Task: estimate the r2SCAN meta-GGA result for CaCuGe2 (Cmcm).
Answer: mean energy of a set of vacancies 1.02 eV

Q: What does r2SCAN meta-GGA give for La4Cu3Si (Pmm2)?
A: The mean energy of a set of vacancies is 1.11 eV.

Task: estimate the r2SCAN meta-GGA result for La11Ni4In9 (Cmmm).
Answer: mean energy of a set of vacancies 1.09 eV

Task: estimate the r2SCAN meta-GGA result for YCoAl2 (Cmcm).
Answer: mean energy of a set of vacancies 2.03 eV

Task: estimate the r2SCAN meta-GGA result for Na2Rh12Si7 (P-6).
Answer: mean energy of a set of vacancies 1.37 eV

Q: What does r2SCAN meta-GGA give for TiAlSi (Cmcm)?
A: The mean energy of a set of vacancies is 1.66 eV.

Task: estimate the r2SCAN meta-GGA result for La2AgIn3 (P3m1).
Answer: mean energy of a set of vacancies 1.53 eV

Q: What does r2SCAN meta-GGA give for Fe2Zn (Cmcm)?
A: The mean energy of a set of vacancies is 0.96 eV.

Q: What does r2SCAN meta-GGA give for Rh5Ga2Al (Pbam)?
A: The mean energy of a set of vacancies is 1.55 eV.

Q: What does r2SCAN meta-GGA give for Pd8InAl2 (C2/m)?
A: The mean energy of a set of vacancies is 1.07 eV.

Task: estimate the r2SCAN meta-GGA result for SrNi3Ge2 (P63/mmc).
Answer: mean energy of a set of vacancies 1.41 eV

Task: estimate the r2SCAN meta-GGA result for FeCo4Ni4 (I4/mmm).
Answer: mean energy of a set of vacancies 1.71 eV

Q: What does r2SCAN meta-GGA give for Sr5Pb3 (I4/mcm)?
A: The mean energy of a set of vacancies is 1.25 eV.

Task: estimate the r2SCAN meta-GGA result for Tm2AlSi2 (Immm).
Answer: mean energy of a set of vacancies 2.07 eV

Task: estimate the r2SCAN meta-GGA result for Zr2ReFe3 (R-3m).
Answer: mean energy of a set of vacancies 2.86 eV

Task: estimate the r2SCAN meta-GGA result for GdNi2Al (Pmma).
Answer: mean energy of a set of vacancies 1.64 eV

Task: estimate the r2SCAN meta-GGA result for Zr3Ge2 (P4/mbm).
Answer: mean energy of a set of vacancies 2.39 eV

Q: What does r2SCAN meta-GGA give for TiNi6Zn (Cmmm)?
A: The mean energy of a set of vacancies is 1.22 eV.

Q: What does r2SCAN meta-GGA give for Co4Ni3 (I4/mmm)?
A: The mean energy of a set of vacancies is 1.63 eV.

Task: estimate the DFT (PBEsol) result for Nb3Ge2 (P4/mbm).
Answer: mean energy of a set of vacancies 1.36 eV

Task: estimate the r2SCAN meta-GGA result for YCoSn (Pnma).
Answer: mean energy of a set of vacancies 1.54 eV

Task: estimate the r2SCAN meta-GGA result for Fe3Ir13 (Im-3m).
Answer: mean energy of a set of vacancies 1.96 eV

Task: estimate the r2SCAN meta-GGA result for HfFeAl (Cmcm).
Answer: mean energy of a set of vacancies 2.69 eV

Q: What does DFT (PBEsol) give for ZrNiSi2 (Cmcm)?
A: The mean energy of a set of vacancies is 1.25 eV.